Computed values

PET-OMat-S (machine-learned potential) predicts that AuGa<sub>3</sub>Mg<sub>3</sub>Pd<sub>2</sub> [No. 189] has a compression modulus of 79 GPa.